With HSE06, we obtain for a substitutional S dopant in carbon (No. 227) (charge +1, spin 1/2, about C3v symmetry, nucleus: C with 4 C at 1.54 to 1.56 Å, 2.94 Å from the atom with the most spin, mean of 3 alike) a ¹³C isotropic hyperfine parameter a<sub>iso</sub> of 27.6 MHz, an axial component b of the carbon-13 hyperfine tensor (A∥ = a + 2b) of 0.88 MHz, a net spin within the atom's Voronoi cell of 0.007 electrons, a s contribution to the site's PAW-sphere spin magnetisation of 0.004 electrons and a spin-up minus spin-down p occupation in the atom's PAW sphere of 0.003 electrons.
With HSE06, we obtain for C on Si's site next to Si on C's site in 4H-SiC (P63mc) (4H polytype, charge +1, spin 1/2, on the hexagonal site of C and the quasi-cubic site of Si, about Cs symmetry, nucleus: C with 4 Si at 1.85 to 1.90 Å, 3.2 Å from the atom with the most spin, mean of 2 alike) a ¹³C isotropic hyperfine parameter a<sub>iso</sub> of 4.59 MHz, an axial component b of the carbon-13 hyperfine tensor (A∥ = a + 2b) of 3.01 MHz, a net spin within the atom's Voronoi cell of 0.025 electrons, a s contribution to the site's PAW-sphere spin magnetisation of 0.001 electrons and a spin-up minus spin-down p occupation in the atom's PAW sphere of 0.015 electrons.